{"formula": "trigonal Zr2PtS3Se3", "sg": "No. 156", "xc": "r²SCAN+D3(BJ)", "remark": "without LO-TO splitting", "highest optical phonon frequency at Γ [1/cm]": 335}
{"formula": "tetragonal V7Cr", "sg": "No. 139", "case": "+3% biaxial strain in the (001) plane", "xc": "DFT-HSE06", "remark": "without LO-TO splitting", "highest optical phonon frequency at Γ [1/cm]": 313}
{"formula": "trigonal MgHg5Se4Te2", "sg": "No. 156", "xc": "DFT-r2SCAN", "remark": "without LO-TO splitting", "highest optical phonon frequency at Γ [1/cm]": 245}
{"formula": "orthorhombic LaYGaAl", "sg": "No. 38", "xc": "DFT-PBEsol", "remark": "without LO-TO splitting", "highest optical phonon frequency at Γ [1/cm]": 279}
{"formula": "tetragonal CdSn3Se4", "sg": "No. 123", "case": "+4.5% shear strain between [100] and [001]", "xc": "DFT-PBEsol", "remark": "without LO-TO splitting", "highest optical phonon frequency at Γ [1/cm]": 147}
{"formula": "Sc4PAsBi2", "sg": "P2/m", "case": "+1.8% shear strain between [010] and [001]", "xc": "SevenNet-0 (machine-learned potential)", "remark": "without LO-TO splitting", "highest optical phonon frequency at Γ [1/cm]": 297}
{"formula": "trigonal ReFePd", "sg": "No. 156", "case": "on the lattice of ReFeNi", "xc": "DFT-r2SCAN", "remark": "without LO-TO splitting", "highest optical phonon frequency at Γ [1/cm]": 329}
{"formula": "orthorhombic In2CuAu", "sg": "No. 38", "xc": "DFT-HSE06", "remark": "without LO-TO splitting", "highest optical phonon frequency at Γ [1/cm]": 145}